First-principles data

Calculations on CdPd2Ti [P4/mmm] with r2SCAN yield a volume of 16.5 Å³/atom.
Calculations on GaInZnSeS2Te [P1] with PET-OMAD-S+D3(BJ) (machine-learned potential) yield a bulk modulus of 43 GPa.
Calculations on BaSrMgB2O6 [Cm] with HISS yield a computed smallest direct gap of 7.433 eV.
With evGW0@r2SCAN, we obtain for ordered AgInTe0.5Se1.5 [C2] a computed band gap of 0.75 eV.
Calculations on Zn3AgRh2 [Cmmm] with SevenNet-l3i5 (machine-learned potential) (remark: without LO-TO splitting) yield a top optical phonon of 207 cm-1.
Calculations on rock-salt TiN [Fm-3m] (-2.4% biaxial strain in the (111) plane) with LAK yield a density of states within about 0.2 eV of the Fermi level of 0.408 states/eV per atom, a mean Fermi velocity of 7.220 10⁵ m/s, an energy relative to the unstrained cell of 20.13 meV/atom and a mean in-plane stress, positive in tension of -14.93 GPa.
With r2SCAN, we obtain for Cs2Sr2PBi [P4mm] (-1.5% equibiaxial strain in (100)) a lattice constant c of 8.526 Å, a density of 4.321 g/cm³, a mean distance to the nearest neighbour of 3.331 Å, a shortest distance from Cs to its first shell of neighbours of 3.681 Å, a longest distance from Cs to its first shell of neighbours of 4.788 Å and a strain normal to the (100) plane of 0.759 %.
With optB88-vdW, we obtain for Pd7Te [Fm-3m] an energy of formation of -0.10 eV/atom.
With vdW-DF3-opt2, we obtain for SnZnAu2S4 [I-42m] an energy of formation of -0.30 eV/atom.
Calculations on Sn2YAg [P4/mmm] with PBEsol yield a density of states within about 0.2 eV of the Fermi level of 0.435 states/eV per atom.
With r2SCAN, we obtain for TiGeAs [I4mm] (remark: without LO-TO splitting) a top optical phonon of 249 cm-1.
Calculations on Be2ZnHgS4 [P-42m] with PET-OMat-S (machine-learned potential) yield a lowest optical phonon at the zone centre (negative if imaginary) of 63.97 cm⁻¹.
With r2SCAN, we obtain for GaAl3AsSb3 [P3m1] (+1.2% uniaxial strain along [0001]) an energy relative to the unstrained cell of 1.445 meV/atom and a uniaxial stress, positive in tension of 1.385 GPa.
With r2SCAN, we obtain for ordered In0.8Al0.2Sb0.6As0.4 [Imm2] a density of 5.323 g/cm³, a mean distance to the nearest neighbour of 2.658 Å, a lattice constant a of 4.458 Å, a lattice constant b of 22.27 Å, a lattice constant c of 6.294 Å and a mean distance from the In site to its 4 nearest neighbours of 2.744 Å.
Calculations on RhMnBaP2 [I-4m2] with AM05 (remark: without LO-TO splitting) yield a top optical phonon of 405 cm-1.
With revTPSS, we obtain for In2Ni6C [Fm-3m] a computed band gap of 0.00 eV.
With LDA, we obtain for MgNaRbO2 [C2/c] (under 15 GPa) a computed smallest direct gap of 3.590 eV.
Calculations on Zn2CdS2Se [I-4m2] with PBEsol (remark: without LO-TO splitting) yield a top optical phonon of 307 cm-1.
With PBEsol, we obtain for Ga2AlP2As [Cm] (+1.6% uniaxial strain along [100]) (remark: doubtful) a mean electronic relative permittivity of 10.62 and a long-wavelength refractive index (mean over directions) of 3.260.
Calculations on BrCl [Cmcm] (+1% equibiaxial strain in (100), other strain components zero) with HSE06+D3 yield a lowest optical phonon at the zone centre (negative if imaginary) of -133.3 cm⁻¹.
With vdW-DF2, we obtain for 3R-NbS2 a volume of 21.6 Å³/atom.
Calculations on RuLiF6 [P312] (+2.4% equibiaxial strain in (0001)) with r2SCAN (remark: without LO-TO splitting) yield a top optical phonon of 650 cm-1.
With r2SCAN, we obtain for AgSr2O2I [R-3m] a lowest optical phonon at the zone centre (negative if imaginary) of 53.40 cm⁻¹, a mean lattice thermal conductivity at 300 K of 4.146 W/(m K), a lattice thermal conductivity across the c axis at 300 K of 4.532 W/(m K), a lattice thermal conductivity along the c axis at 300 K of 3.372 W/(m K) and a mean lattice thermal conductivity at 300 K with a single isotope of each element of 4.168 W/(m K).
With PET-OMAD-S (machine-learned potential), we obtain for ZnAgAu5 [P4/mmm] a lowest optical phonon at the zone centre (negative if imaginary) of 56.70 cm⁻¹.